Calculated properties

Crystal; Space group; Case; Method; Remark; Result
AsGa6P2Sb3; P3m1, no. 156; -; PET-MAD-S 1.6 (machine-learned potential); -; E_f -0.3 eV per atom
GeIrTa; P-62m, no. 189; -; PET-OMat-S (machine-learned potential); -; E_f -0.4 eV per atom
Ni3Si; Pm-3m, no. 221; strained +6.75% in shear between [110] and [001]; GFN1-xTB (tight binding); -; "strain energy per atom 4.004 meV per atom; shear stress component 1.374 GPa"
BaMgAsBr; P4/nmm; -1% biaxial strain in the (110) plane; DFT (PBEsol); -; "strain energy per atom 1.312 meV per atom; average of the two in-plane principal stresses (tension taken as positive) -0.756 GPa"
Ag2InZr; P2/m, no. 10; -; DFT (r2SCAN); doubtful; V/N 20 A^3/atom
Pb2SSe2Sn; Imm2, no. 44; -; PET-OMat-S (machine-learned potential); -; V/N 28 A^3/atom
ordered Mn2Ga0.5Al0.5; Cmmm, no. 65; -; DFT (r2SCAN); -; V/N 11 A^3/atom
ordered MoS0.5SeTe0.5; P3m1, no. 156; -; r2SCAN+rVV10; -; V/N 21 A^3/atom
CuMgPtTi; F-43m, no. 216; -; OFR2; -; "D(E) averaged from about 0.2 eV below to about 0.2 eV above EF 0.760 states/eV per atom; average electron speed at the Fermi level 3.328 10⁵ m/s"
Pd2Si2TaTi; Amm2, no. 38; -; DFT (r2SCAN); -; "density 9.088 g/cm³; average nearest-neighbor distance ⟨dNN⟩ 2.626 angstrom; a 3.599 angstrom; unit cell dimension b 4.058 angstrom; unit-cell edge length c 12.46 angstrom; average distance from the Pd site to its first coordination shell 2.714 angstrom"
ordered Ba3Mg0.5Zn0.5Se4; R32, no. 155; -; hybrid DFT (HSE06); -; V/N 33 A^3/atom
ClCsF6; R-3m, no. 166; -; DFT (r2SCAN); doubtful: two programs disagree under PBEsol; "a 5.728 angstrom; unit-cell edge length c 15.15 angstrom"